Computed values

According to r2SCAN, wurtzite-structure Ga0.75Sc0.25N with 16.7% of its cation sites occupied by Al (zero pressure, one Ga28Sc12Al8N48 SQS) (remark: not checked against measurements) has a piezoelectric coupling coefficient kt^2 of 7.9 %.

According to r2SCAN ΔSCF on r2SCAN+rVV10 geometries, a Mo atom (in C8H25MoN4; bonded to 4 N, and to Ru of the surface) of reacted Mo(NMe2)4 (turned into C8H25MoN4 (with H from the slab, on Ru)) on H_fcc/Ru(0001) at θ_H = 1 (surface coverage 0.99 nm⁻²) (remark: not checked against measurements; other products may be lower; less sure for a transition metal in a compound) has a core-level Mo 3d5/2 binding-energy shift (relative to Mo bonded to 4 N in gaseous Mo(NMe2)4, after adding the adsorbate-free surface's work function) of 0.86 eV, an initial-state part of the Mo 3d5/2 shift (relative to Mo bonded to 4 N in gaseous Mo(NMe2)4, after adding the adsorbate-free surface's work function) of 3.87 eV and a final-state (screening) part of the Mo 3d5/2 shift (relative to Mo bonded to 4 N in gaseous Mo(NMe2)4, after adding the adsorbate-free surface's work function) of -3.01 eV.

According to r2SCAN+rVV10, the reaction [C5H7O2]* + Ru(tmm)(CO)3 → [C5H7O2]Ru(tmm)(CO)2* + CO (Ru(tmm)(CO)3 = tricarbonyl(trimethylenemethane)ruthenium) at a full inhibitor layer of acetylacetone (enol) (bound by Hacac → C5H7O2* + ½ H2; 3.4 per nm²) on clean (100)-oriented TiN surface (A = 1.78 nm² per cell) (remark: not checked against measurements; from a constrained structure, not a true saddle) has a TS energy relative to separated reactants of 4.68 eV.

According to RPBE, Ru2Al3 in I4/mmm (Os2Al3-type structure) has a lattice parameter along the a axis of 3.119 Å and a c-axis length of 14.439 Å.

At the LDA level, Al-substituted rutile TiO2 (8-f.u. supercell, 2 Al_Ti, 1 oxygen vacancy) (lowest arrangement found, (110) film strained 50% of the way to the lattice of SnO2, space group Cm, the ideal rutile cell's axes a ≤ b, single domain at 0 K and fixed strain) (remark: the same calculation in r2SCAN+rVV10 missed its lab check; functionals disagree on whether it's polar; the field probably drives it into or near another form; the cell is polar, so this may be a frozen ferroelectric's response; undoped rutile TiO2 comes out much too soft) shows a relative permittivity normal to the film between −1 and +1 MV/cm of 105, an induced polarization along the film normal at E = 1 MV/cm (stiffer bias polarity) of 4.47 μC/cm² and a stored energy density at an out-of-plane field of 1 MV/cm in the stiffer direction of 2.04 J/cm³.

According to r2SCAN-D4//ωB97X-D3(BJ), the gas-phase dissociation SnF(OH) → SnF + OH (remark: not checked against measurements) has a BDE at 0 K of 4.07 eV.

According to CCSD(T)//ωB97X-D3(BJ), the gas-phase dissociative ionization e⁻ + SnH3(NCO) → SnH3 + NCO⁺ + 2 e⁻ (remark: not checked against measurements) has a thermodynamic energy threshold E_thr at 0 K of 15.62 eV.

According to transition-state theory on PBE0-D3(BJ) on r2SCAN+rVV10 geometries, one H2 molecule in a-C:H with 36 at.% H (modeled as C96H54) (remark: the same calculation in r2SCAN+rVV10 missed its lab check on average over such films; the glass is a bond-switching model; uncertain by an order of magnitude or more; a real film may be far more permeable) has a log10 permeability in mol/(m s Pa) at 25 °C (dilute-gas limit, median of 5 cells) of -23.7, a log10 permeability in mol/(m s Pa) at 200 °C (dilute-gas limit, median of 5 cells) of -19.9 and a log10 permeability in mol/(m s Pa) at 400 °C (dilute-gas limit, median of 5 cells) of -17.9.

At the PBEsol ΔSCF on r2SCAN+rVV10 geometries level, a surface O atom (bonded to Si, and to Al of the adsorbate; 0.9 Å below the adsorbate-free surface's top heavy atom) beside reacted AlMe2Cl (split into CH3AlCl (on O) and CH3 (on Si)) on dehydrated a-SiO2 surface carrying free OH groups (1.4 per nm²) alongside strained, exposed Si atoms (surface coverage 0.69 nm⁻²) (remark: its lab check passed, but had no case like this; one small patch, and a learned potential made the glass; the surface is metastable, as it has a lower form; other products may be lower) shows a BE(O 1s) relative to E_vac of the surface prior to adsorption (single-line experimental calibration) of 537.44 eV and an O 1s binding energy shift relative to the substrate peak of -0.74 eV.

According to rev-vdW-DF2, the reaction CHC(O)CCO* → CHC(C)O* + CO* on Ir(211) (remark: not checked against measurements) has a reaction energy E_rxn, non-interacting separate adsorbates of -1.73 eV.

At the LC-ωPBE-D3(BJ)/SMD//B3LYP-D4 level, the aqueous cleavage of the Si-Ge bond of SiF3-GeH3 (a cluster model of SiGe) by OH⁻ (3 further explicit waters, etchant at 1 mol/L, associative path) (remark: this method missed its lab check; the change with temperature is unreliable; ωB97M-V's barriers for Ge and SiGe are far above those from measured etch rates) shows a log10 of the Eyring rate constant per bond (s⁻¹) at 80 °C and 1 M etchant of 1.7.

At the r2SCAN + transition-state theory with r2SCAN vibrations level, the Si vacancy on Si-terminated fluorite CoSi2(111) (bulk-truncated surface, most stable termination) (remark: this method missed its lab check on pure metals' adatoms; the vibrations may not be converged with the k-points; the vibrations' electronic state is unsure; this ideal face wouldn't be stable in equilibrium) shows a log10 of the surface-defect hopping diffusivity in cm²/s at 300 °C of -11.3, a log₁₀ δD (surface mass transport, cm³/s, 100 °C, stoichiometric) of -42.8, a log₁₀ δD (surface mass transport, cm³/s, 300 °C, stoichiometric) of -31.5 and a log₁₀ δD (surface mass transport, cm³/s, 400 °C, stoichiometric) of -28.3.

At the PBEsol level, CaNiIn2 in No. 63 (DFT-r2SCAN optimised structure, a0 < c0 < b0) shows a product of bulk resistivity and electron mean free path for current along a, with constant mean free path of 14.3 ×10⁻¹⁶ Ω m², a ρλ along the b axis at constant λ of 20.4 ×10⁻¹⁶ Ω m², a c-axis ρ₀λ figure of merit in the constant-mean-free-path approximation of 11.2 ×10⁻¹⁶ Ω m² and a ρ·λ (constant-MFP model, with ρ taken as 3/Tr σ) of 14.4 ×10⁻¹⁶ Ω m².

According to r2SCAN, an O atom (bonded to 3 Ga and 1 Zn; 3.37 Å from the defect) at an O vacancy holding two H (charge 0; as two H on metals; the missing O was bonded to 2 Ga and 1 Zn; nearest metals Ga at 1.7 Å, Zn at 2.0 Å, Ga at 2.0 Å, Ga at 3.1 Å and In at 3.4 Å) in amorphous InGaZnO_x (In/Ga/Zn molar ratio 1/3/2) (remark: such values missed their lab check; a learned potential made the glass) has a ¹⁷O quadrupole coupling constant (C_Q) of -1.09 MHz and an EFG tensor asymmetry of 0.87.

According to r2SCAN+rVV10//rev-vdW-DF2, the reaction CF3C(O)2CHC(CF3)O* → hfac* + O* on Cu(111) (hfac: hexafluoroacetylacetonate) (remark: not checked against measurements) has a reaction energy E_rxn, non-interacting separate adsorbates of 0.22 eV.

At the r2SCAN level, the APB on (100) in CuAu in No. 123 (rigid-body shift (1/2)[011]) (remark: this method missed its lab check) shows a planar fault energy of 78.1 mJ/m².

At the B2GP-PLYP-D3(BJ)//ωB97X-D3(BJ) level, the gas-phase dissociation GeCpMe3 → GeMe3 + Cp (remark: not checked against measurements) shows a BDE at 0 K of 2.88 eV.

At the r2SCAN+rVV10 level, a free-standing (111) slab of monoclinic (P21/c) Hf0.5Zr0.5O2 with 3 cation layers (hafnium and zirconium occupying alternate planes, 4 H2O added to each face of the 49 Å² cell) (remark: not checked against measurements; sensitive to the arrangement of H) shows a ⟨d(OH–cation)⟩ for OH shared by 2 cations (lower-vacuum-level surface) of 2.15 Å, an avg. Bader charge of 2-fold cation-coordinated OH on the slab face with lower E_vac of -0.69 e, an average bond length d of H2O with 1 cation neighbor on the lower-vacuum-level side of 2.37 Å and a mean Bader charge on H2O coordinated to 1 cation on the lower-vacuum-level side of 0.01 e.

At the harmonic transition-state theory on r2SCAN+rVV10//rev-vdW-DF2 level, the step Co(CH3C(O)CHC(CH2)O)* → Co* + CH3C(O)CHC(CH2)O* on the Al/Co-terminated CoAl(110) surface (remark: the same calculation in rev-vdW-DF2 missed its lab check on barriers; the energy of spin polarization is rev-vdW-DF2's; the saddle has no imaginary mode on a rigid slab; the program warned about an electronic state; may be too high, as its change with spin is borrowed; the slab's lower magnetic state isn't used) shows a log10(kf/s⁻¹) at 200 °C of 6.6, a log10(kf/s⁻¹) at 300 °C of 7.5 and a log10(kf/s⁻¹) at 400 °C of 8.2.

According to r2SCAN + transition-state theory, a-Ga2O3 with interstitial H (180-atom supercell, sample 6) (remark: a learned potential made the glass; not checked against measurements) has a H/D isotope effect on diffusivity (DH/DD) at 100 °C of 2.0, a H/D isotope effect on diffusivity (DH/DD) at 200 °C of 2.0, a H/D isotope effect on diffusivity (DH/DD) at 300 °C of 1.9 and a H/D isotope effect on diffusivity (DH/DD) at 400 °C of 1.8.

According to DD-RSH-CAM, a sulfur substitutional on oxygen in bixbyite indium oxide in No. 206 has a nearest-neighbor S-In distance (charge state 0) of 2.35 Å and an off-center displacement of S (charge state 0) of 0.22 Å.

At the LDA on r2SCAN+rVV10 geometries level, a free-standing (-101) slab of monoclinic (P21/c) ZrO2 with 8 cation layers (after adsorption of 1 H2O per 35 Å² on each of the two surfaces) (remark: the same calculation in r2SCAN+rVV10 missed its lab check) shows a surface formation energy (mean of both faces, relative to the crystal and free H2O at 0 K) of 0.75 J m-2 and an adsorption energy per H2O relative to the bare film (negative if favorable) of -1.697 eV.

According to ωB97M-V//ωB97X-D3(BJ), gaseous MoSF2 (name: difluorosulfidomolybdenum) (remark: not checked against measurements) has an ionization energy without geometry relaxation of 9.43 eV, a first adiabatic ionization energy of 9.02 eV, a vertical electron affinity (VEA) of 1.90 eV, an adiabatic electron affinity EA_ad of 2.21 eV and a vertical electron detachment energy of the anion of 2.44 eV.

At the r2SCAN level, the 10 O atoms (those within 4 Å of the defect) at interstitial H (charge -1; as H on metal; nearest metals Ga at 1.5 Å, Ga at 2.5 Å, Zn at 2.8 Å, Ga at 3.3 Å and Ga at 3.4 Å) in low-density a-InGaZnO4 (ρ = 5.53 g/cm³) (remark: not checked against measurements; a learned potential made the glass; usually not the lowest form at this charge; includes a lasting rearrangement of the glass; without the cell's charged background, about 0.2 eV higher per unit of positive charge) shows a mean O 1s ΔBE (initial state, same atoms, defective minus defect-free) of -0.05 eV.